Experiment gives CdHgC4N4S4 (I-4) a = 11.49, c = 4.25 Å (single crystal, X-ray diffraction) and a density of 3.3 g/cm³ (single crystal, measured density). Calculations on CdHgC4N4S4 [I-4, tetragonal] with r2SCAN yield a lattice constant a of 11.62 Å, a density of 3.160 g/cm³ and a mean distance to the nearest neighbour of 1.476 Å. With SevenNet-l3i5 (machine-learned potential), we obtain for Lu4HfZrN6 [C2/m, monoclinic] a bulk modulus of 215 GPa. Calculations on W3Ta4Mo5 [Imm2, orthorhombic] with HISS yield a volume of 16.2 Å³ per atom. Calculations on CaS3 [Aea2, orthorhombic] (-2.25% (001) biaxial strain) with HSE06 yield a calculated band gap of 1.97 eV.